With r2SCAN+rVV10, we obtain for copper indium antimonide (Cu3In2Sb4) (Pbca) a net magnetic moment μ of 0.00 μB/atom. With DFT (r2SCAN), we obtain for a (10-14)-oriented surface of intermetallic Mn3Co2 (R-3m) a surface energy σ of 2.36 J m⁻². Calculations on Sr2RuIO6 (P-1) with DFT (r2SCAN) yield a ΔEf of -1.83 eV/atom. Calculations on MnZn2As2 (P-3m1) with DFT (r2SCAN) yield a maximum local moment m_max of 4.41 Bohr magnetons, a μ_0M_s of 0.00 T, an absolute DOS spin polarization at EF of 0.00 % and a lowest energy among non-FM spin configurations, referenced to FM of -30.5 meV per magnetic atom. With r2SCAN+rVV10, we obtain for VMoO5F (Pm) a density of 4.26 g cm⁻³ and an atomization energy per atom of 5.60 eV/atom. With DFT (r2SCAN), we obtain for Na12Co5Sn31 (C2) a ΔEf of -0.02 eV/atom. Calculations on strontium scandium oxide (SrSc2O2) (P4/mmm) with DFT (r2SCAN) yield a density of 3.13 g cm⁻³, a ΔE vs. competing phases of 167 meV atom⁻¹, an atomization energy per atom of 5.51 eV/atom and a Fermi-level density of states of 0.33 per eV per atom. Calculations on scandium iridium sulfide (ScIrS3) (P-1) with DFT (r2SCAN) yield a ΔEf of -1.32 eV/atom.